Simulation summary

* ZnRhLa (P-62m, No. 189): SevenNet-0 (machine-learned potential) elastic stiffness coefficient c<sub>44</sub> 20.55 GPa, VRH Poisson's ratio 0.412, longitudinal wave speed c<sub>L</sub> in a polycrystal 3.605 km/s, transverse sound velocity v<sub>t</sub> of the polycrystalline aggregate 1.394 km/s, Debye characteristic temperature from elastic data 170.4 K
* PbAl<sub>2</sub>MnO<sub>6</sub> (R3, No. 146): DFT-PBEsol (remark: not the ground state) elastic stiffness coefficient c<sub>44</sub> 64.96 GPa, max. atomic spin moment m<sub>s</sub> 2.489 μB, VRH Poisson's ratio 0.296, longitudinal wave speed c<sub>L</sub> in a polycrystal 6.563 km/s, transverse sound velocity v<sub>t</sub> of the polycrystalline aggregate 3.531 km/s, Debye characteristic temperature from elastic data 540.5 K
* Ga<sub>2</sub>Ru<sub>3</sub>V<sub>3</sub> (R3m, No. 160): PET-MAD-S 1.6 (machine-learned potential) elastic stiffness coefficient c<sub>44</sub> 74.32 GPa, VRH Poisson's ratio 0.328, longitudinal wave speed c<sub>L</sub> in a polycrystal 5.883 km/s, transverse sound velocity v<sub>t</sub> of the polycrystalline aggregate 2.979 km/s, Debye characteristic temperature from elastic data 417.9 K
* TlLiKSb (R3m, No. 160): PBEsol+D3(BJ) elastic stiffness coefficient c<sub>44</sub> 12.94 GPa, VRH Poisson's ratio 0.288, longitudinal wave speed c<sub>L</sub> in a polycrystal 2.650 km/s, transverse sound velocity v<sub>t</sub> of the polycrystalline aggregate 1.447 km/s, Debye characteristic temperature from elastic data 156.2 K
* RuSn2 (Fm-3m): vdW-DF-C09 elastic stiffness coefficient c<sub>44</sub> 24.32 GPa, VRH Poisson's ratio 0.390, longitudinal wave speed c<sub>L</sub> in a polycrystal 4.136 km/s, transverse sound velocity v<sub>t</sub> of the polycrystalline aggregate 1.758 km/s, Debye characteristic temperature from elastic data 212.4 K
* Y3Si2C2 (I4/mmm): SevenNet-l3i5 (machine-learned potential) elastic stiffness coefficient c<sub>44</sub> 39.20 GPa, VRH Poisson's ratio 0.293, longitudinal wave speed c<sub>L</sub> in a polycrystal 6.075 km/s, transverse sound velocity v<sub>t</sub> of the polycrystalline aggregate 3.284 km/s, Debye characteristic temperature from elastic data 415.4 K
* Ti5WCu4 (P4/mmm): MACE-MPA-0 (machine-learned potential) elastic stiffness coefficient c<sub>44</sub> 67.10 GPa, VRH Poisson's ratio 0.346, longitudinal wave speed c<sub>L</sub> in a polycrystal 4.845 km/s, transverse sound velocity v<sub>t</sub> of the polycrystalline aggregate 2.351 km/s, Debye characteristic temperature from elastic data 319.6 K
* Mn<sub>3</sub>CrMo<sub>4</sub> (P4/mmm, No. 123): PET-OMat-S (machine-learned potential) elastic stiffness coefficient c<sub>44</sub> 75.63 GPa, VRH Poisson's ratio 0.342, longitudinal wave speed c<sub>L</sub> in a polycrystal 5.706 km/s, transverse sound velocity v<sub>t</sub> of the polycrystalline aggregate 2.799 km/s, Debye characteristic temperature from elastic data 393.5 K
* Sr2NiTaO6 (Fm-3m): DFT-PBEsol elastic stiffness coefficient c<sub>44</sub> 92.63 GPa, max. atomic spin moment m<sub>s</sub> 0.801 μB, VRH Poisson's ratio 0.302, longitudinal wave speed c<sub>L</sub> in a polycrystal 6.285 km/s, transverse sound velocity v<sub>t</sub> of the polycrystalline aggregate 3.347 km/s, Debye characteristic temperature from elastic data 488.3 K
* Ga<sub>4</sub>CdP<sub>4</sub>Se (R3m, No. 160): PET-OMAD-S (machine-learned potential) elastic stiffness coefficient c<sub>44</sub> 33.34 GPa, VRH Poisson's ratio 0.274, longitudinal wave speed c<sub>L</sub> in a polycrystal 5.173 km/s, transverse sound velocity v<sub>t</sub> of the polycrystalline aggregate 2.888 km/s, Debye characteristic temperature from elastic data 344.5 K
* Cu3NbS4 (I-42m), on the lattice of Cu3NbSe4: PET-OMAD-S (machine-learned potential) elastic stiffness coefficient c<sub>44</sub> 27.91 GPa, VRH Poisson's ratio 0.234, longitudinal wave speed c<sub>L</sub> in a polycrystal 4.125 km/s, transverse sound velocity v<sub>t</sub> of the polycrystalline aggregate 2.430 km/s, Debye characteristic temperature from elastic data 290.0 K
* Cr<sub>2</sub>VZr<sub>2</sub>N<sub>5</sub> (R3m, No. 160): SevenNet-l3i5 (machine-learned potential) elastic stiffness coefficient c<sub>44</sub> 101.6 GPa, VRH Poisson's ratio 0.378, longitudinal wave speed c<sub>L</sub> in a polycrystal 7.377 km/s, transverse sound velocity v<sub>t</sub> of the polycrystalline aggregate 3.271 km/s, Debye characteristic temperature from elastic data 509.3 K
* ordered Sn<sub>0.125</sub>Ge<sub>0.5625</sub>Si<sub>0.3125</sub> (R3m, No. 160): PET-OMat-S (machine-learned potential) elastic stiffness coefficient c<sub>44</sub> 35.83 GPa, VRH Poisson's ratio 0.225, calculated Vickers hardness (empirical relation) 6.065 GPa, longitudinal wave speed c<sub>L</sub> in a polycrystal 5.043 km/s, transverse sound velocity v<sub>t</sub> of the polycrystalline aggregate 3.006 km/s, Debye characteristic temperature from elastic data 343.0 K
* CoAlGe (P4/nmm): MACE-MPA-0 (machine-learned potential) elastic stiffness coefficient c<sub>44</sub> 63.49 GPa, VRH Poisson's ratio 0.290, longitudinal wave speed c<sub>L</sub> in a polycrystal 6.077 km/s, transverse sound velocity v<sub>t</sub> of the polycrystalline aggregate 3.307 km/s, Debye characteristic temperature from elastic data 453.5 K
* TlNi<sub>5</sub>P (P4/mmm, No. 123): SevenNet-l3i5 (machine-learned potential) elastic stiffness coefficient c<sub>44</sub> 39.76 GPa, VRH Poisson's ratio 0.355, longitudinal wave speed c<sub>L</sub> in a polycrystal 4.598 km/s, transverse sound velocity v<sub>t</sub> of the polycrystalline aggregate 2.178 km/s, Debye characteristic temperature from elastic data 311.6 K
* Pd<sub>4</sub>Pt<sub>3</sub>Fe<sub>8</sub>Mn (P4mm, No. 99): MACE-MPA-0 (machine-learned potential) elastic stiffness coefficient c<sub>44</sub> 104.4 GPa, VRH Poisson's ratio 0.299, longitudinal wave speed c<sub>L</sub> in a polycrystal 4.983 km/s, transverse sound velocity v<sub>t</sub> of the polycrystalline aggregate 2.666 km/s, Debye characteristic temperature from elastic data 370.4 K
* Pd<sub>6</sub>ScGe<sub>2</sub> (P-62m, No. 189): PET-MAD-S 1.6 (machine-learned potential) elastic stiffness coefficient c<sub>44</sub> 49.80 GPa, VRH Poisson's ratio 0.381, longitudinal wave speed c<sub>L</sub> in a polycrystal 4.329 km/s, transverse sound velocity v<sub>t</sub> of the polycrystalline aggregate 1.896 km/s, Debye characteristic temperature from elastic data 256.0 K
* LaZrCo2Ge2 (P-3m1): MACE-MPA-0 (machine-learned potential) elastic stiffness coefficient c<sub>44</sub> 55.22 GPa, VRH Poisson's ratio 0.262, longitudinal wave speed c<sub>L</sub> in a polycrystal 5.011 km/s, transverse sound velocity v<sub>t</sub> of the polycrystalline aggregate 2.845 km/s, Debye characteristic temperature from elastic data 355.3 K
* SnZr<sub>2</sub>B (R-3m, No. 166): MACE-MPA-0 (machine-learned potential) elastic stiffness coefficient c<sub>44</sub> 18.49 GPa, VRH Poisson's ratio 0.322, longitudinal wave speed c<sub>L</sub> in a polycrystal 4.000 km/s, transverse sound velocity v<sub>t</sub> of the polycrystalline aggregate 2.049 km/s, Debye characteristic temperature from elastic data 255.4 K
* Y3PdZn2Al3 (P-62m): SevenNet-l3i5 (machine-learned potential) elastic stiffness coefficient c<sub>44</sub> 33.15 GPa, VRH Poisson's ratio 0.348, longitudinal wave speed c<sub>L</sub> in a polycrystal 4.600 km/s, transverse sound velocity v<sub>t</sub> of the polycrystalline aggregate 2.219 km/s, Debye characteristic temperature from elastic data 272.3 K
* AuW<sub>4</sub>GeC<sub>2</sub> (P-6m2, No. 187): SevenNet-0 (machine-learned potential) elastic stiffness coefficient c<sub>44</sub> 63.78 GPa, VRH Poisson's ratio 0.376, longitudinal wave speed c<sub>L</sub> in a polycrystal 4.249 km/s, transverse sound velocity v<sub>t</sub> of the polycrystalline aggregate 1.892 km/s, Debye characteristic temperature from elastic data 267.2 K
* Co<sub>3</sub>MnLa<sub>2</sub>P<sub>4</sub> (P-4m2, No. 115): SevenNet-0 (machine-learned potential) elastic stiffness coefficient c<sub>44</sub> 55.28 GPa, VRH Poisson's ratio 0.325, longitudinal wave speed c<sub>L</sub> in a polycrystal 5.371 km/s, transverse sound velocity v<sub>t</sub> of the polycrystalline aggregate 2.733 km/s, Debye characteristic temperature from elastic data 368.6 K
* AlPt<sub>2</sub>Mg (P4/mmm, No. 123): PET-OMAD-S (machine-learned potential) elastic stiffness coefficient c<sub>44</sub> 77.39 GPa, VRH Poisson's ratio 0.311, longitudinal wave speed c<sub>L</sub> in a polycrystal 4.348 km/s, transverse sound velocity v<sub>t</sub> of the polycrystalline aggregate 2.278 km/s, Debye characteristic temperature from elastic data 308.6 K
* TiZnF<sub>6</sub> (P-31c, No. 163): SevenNet-0 (machine-learned potential) elastic stiffness coefficient c<sub>44</sub> 28.94 GPa, VRH Poisson's ratio 0.117, longitudinal wave speed c<sub>L</sub> in a polycrystal 4.165 km/s, transverse sound velocity v<sub>t</sub> of the polycrystalline aggregate 2.743 km/s, Debye characteristic temperature from elastic data 376.4 K
* CoTiP (F-43m, No. 216): DFT-PBEsol elastic stiffness coefficient c<sub>44</sub> 119.1 GPa, VRH Poisson's ratio 0.267, longitudinal wave speed c<sub>L</sub> in a polycrystal 7.726 km/s, transverse sound velocity v<sub>t</sub> of the polycrystalline aggregate 4.356 km/s, Debye characteristic temperature from elastic data 613.0 K
* Zn<sub>6</sub>NbHf (P4/mmm, No. 123): SevenNet-l3i5 (machine-learned potential) elastic stiffness coefficient c<sub>44</sub> 56.57 GPa, VRH Poisson's ratio 0.347, longitudinal wave speed c<sub>L</sub> in a polycrystal 4.468 km/s, transverse sound velocity v<sub>t</sub> of the polycrystalline aggregate 2.160 km/s, Debye characteristic temperature from elastic data 287.3 K
* Sr2SI2 (R-3m): SevenNet-0+D3(BJ) (machine-learned potential) elastic stiffness coefficient c<sub>44</sub> 5.06 GPa, VRH Poisson's ratio 0.309
* YAl2CNO (R-3m, No. 166): MACE-MPA-0+D3(BJ) (machine-learned potential) elastic stiffness coefficient c<sub>44</sub> 114.3 GPa, VRH Poisson's ratio 0.225, longitudinal wave speed c<sub>L</sub> in a polycrystal 8.518 km/s, transverse sound velocity v<sub>t</sub> of the polycrystalline aggregate 5.071 km/s, Debye characteristic temperature from elastic data 728.3 K
* Pt<sub>2</sub>CoSc<sub>3</sub> (P4/mmm, No. 123): MACE-MPA-0 (machine-learned potential) elastic stiffness coefficient c<sub>44</sub> 56.86 GPa, VRH Poisson's ratio 0.340, longitudinal wave speed c<sub>L</sub> in a polycrystal 4.528 km/s, transverse sound velocity v<sub>t</sub> of the polycrystalline aggregate 2.231 km/s, Debye characteristic temperature from elastic data 290.2 K
* Mn5Fe2Co3 (P4/mmm): PET-OMat-S (machine-learned potential) elastic stiffness coefficient c<sub>44</sub> 122.8 GPa, VRH Poisson's ratio 0.269, longitudinal wave speed c<sub>L</sub> in a polycrystal 6.053 km/s, transverse sound velocity v<sub>t</sub> of the polycrystalline aggregate 3.401 km/s, Debye characteristic temperature from elastic data 502.2 K
* ScAgZnAl (F-43m): HSE12 elastic stiffness coefficient c<sub>44</sub> 63.21 GPa, VRH Poisson's ratio 0.316, longitudinal wave speed c<sub>L</sub> in a polycrystal 4.973 km/s, transverse sound velocity v<sub>t</sub> of the polycrystalline aggregate 2.580 km/s, Debye characteristic temperature from elastic data 333.2 K
* Rh<sub>2</sub>NiGe<sub>3</sub> (P-3m1, No. 164): PET-OMat-S (machine-learned potential) elastic stiffness coefficient c<sub>44</sub> 1.73 GPa, VRH Poisson's ratio 0.478